Calculated properties

GaAgNiMn [P4mm], (110) face, 4.0 Å thick / PBE / theoretical E_gap 0.00 eV